{"compound": "TaMo₃", "space_group": "P4/nmm", "method": "DFT (PBEsol)", "computed bandgap energy [eV]": 0.00}
{"compound": "SrOCl", "space_group": "C2/m", "method": "r²SCAN+D3(BJ)", "remark": "doubtful: it relaxed to a cell whose proportions differ from the given one's by over 8%", "directional harmonic mean hole mass ⟨1/mh*⟩⁻¹ [m_0]": 5.439}
{"compound": "TaMn2Ga", "space_group": "P4/mmm", "method": "DFT (PBEsol)", "density of electronic states g(E) within roughly 0.4 eV on either side of the Fermi level [states/eV per atom]": 0.704, "spin polarization around the Fermi energy [%]": -59.01, "max. atomic spin moment ms [μ_B]": 1.244}
{"compound": "SrSnSO₆", "space_group": "P312", "method": "r2SCAN meta-GGA", "electron effective mass [m_0]": 0.44}
{"compound": "CaOCl", "space_group": "C2/m", "method": "r²SCAN+D3(BJ)", "formation energy per atom [eV/atom]": -2.49}
{"compound": "Sn5C4Ge", "space_group": "I-4", "method": "PET-MAD-S 1.6 (machine-learned potential)", "C44 [GPa]": 83.16, "isotropic Poisson ratio (VRH)": 0.254, "calculated Vickers hardness (empirical relation) [GPa]": 9.428, "longitudinal sound speed in the polycrystalline material [km s⁻¹]": 5.372, "transverse wave speed cT in a polycrystalline solid [km s⁻¹]": 3.087, "Debye temperature from elastic wave velocities [K]": 388.8}
{"compound": "MgCdCu2", "space_group": "I4/mmm", "system": "on the lattice of MgAgCu2", "method": "HSE06 hybrid DFT", "computed bandgap energy [eV]": 0.00}
{"compound": "Sc₂CS", "space_group": "R3m", "system": "+1% (0001) biaxial strain", "method": "r2SCAN meta-GGA", "cell volume per atom [Å3/atom]": 15.7}
{"compound": "Cu2GaAlO4", "space_group": "Pnnm", "method": "r²SCAN+rVV10+SOC", "computed smallest direct gap [eV]": 1.819}
{"compound": "3R-LaCuO₂", "system": "+1.2% (0001) biaxial strain", "method": "DD-r²SCANH", "computed smallest direct gap [eV]": 4.771}
{"compound": "Au₃Cu₂", "space_group": "C2/m", "method": "r²SCAN+SOC", "formation energy per atom [eV/atom]": -0.04}
{"compound": "γ-germanium(IV) nitride", "space_group": "Fd3̄m", "system": "-2% [001] uniaxial strain", "method": "Hartree-Fock", "cell volume per atom [Å3/atom]": 9.5}